DFT results

Compound; Method; Remark; Result
body-centered cubic W (110)/zircon-type TaBO₄ (110) junction; r²SCAN+rVV10; this method failed a lab check: work of separation; interface separation energy 2.36 J/m2
cubic ScN (100)/polar orthorhombic ZrO₂ (100) junction; r²SCAN+rVV10; -; "interface separation energy 1.86 J/m2; minimum atom–atom distance between film and substrate 2.02 Å; interfacial dipole -1.68 eV"